Simulation summary

charge-compensated Tm-doped tetragonal ZrO2 (P42/nmc) with Tm on 6.25% of cation sites and vacancies on 1.56% of O sites, stress-free, one quasi-random Zr30Tm2O63 cell
functional: GGA-PBEsol
remark: not checked against measurements
smallest pseudocubic lattice constant: 5.081 Å
intermediate pseudocubic lattice constant: 5.087 Å
longest pseudocubic lattice parameter: 5.157 Å